Simulation summary

[DFT (r2SCAN)] a-InGaZnO4, In atom (bonded to 6 O; 3.19 Å from the defect) at interstitial H (charge +1; as a hydroxyl; nearest metals In at 2.4 Å, In at 2.6 Å, Ga at 2.9 Å, In at 3.0 Å and Ga at 3.1 Å) (remark: not checked against measurements; a learned potential made the glass; without the cell's charged background, about 0.2 eV higher per unit of positive charge; with the core hole its sign may differ): initial-state In 1s core-level binding energy shift relative to the In average in the defect-free film = -0.04 eV, initial-state chemical shift of the In 1s XPS binding energy from the same atom's defect-free value = 0.22 eV